[r2SCAN] LiMnNpS4 (space group C2/c, #15): closest Mn–S contact distance = 2.41 Å, closest Li–S contact distance = 2.44 Å, closest Np–S contact distance = 2.63 Å
[r2SCAN] Y2Fe2C3 (space group C2/m): closest Fe–C contact distance = 1.79 Å, closest Y–C contact distance = 2.43 Å
[r2SCAN] Hf4FeSi (space group P4/mcc, #124): NN Fe–Fe separation = 2.59 Å, NN Si–Si separation = 2.59 Å, closest Hf–Fe contact distance = 2.75 Å
[r2SCAN] BaSr2Zn (space group I4/mmm, #139): closest Sr–Zn contact distance = 3.43 Å, closest Ba–Zn contact distance = 3.48 Å, NN Sr–Sr separation = 4.08 Å
[r2SCAN] AcCrPuO6 (space group P-31c, #163): closest Cr–O contact distance = 1.97 Å, closest Pu–O contact distance = 2.08 Å, closest Ac–O contact distance = 2.53 Å
[r2SCAN+rVV10] barium disulfide (space group C2/c, #15): NN S–S separation = 2.11 Å, closest Ba–S contact distance = 3.15 Å
[r2SCAN+rVV10] Na2SiO2(OH)2·5H2O (space group P21, #4): closest H–O contact distance = 0.97 Å, closest Si–O contact distance = 1.61 Å, closest Na–O contact distance = 2.29 Å
[r2SCAN+rVV10] CsRb2ThI8 (space group P2/m): closest Th–I contact distance = 3.05 Å, NN I–I separation = 3.29 Å, closest Rb–I contact distance = 3.56 Å, closest Cs–I contact distance = 4.05 Å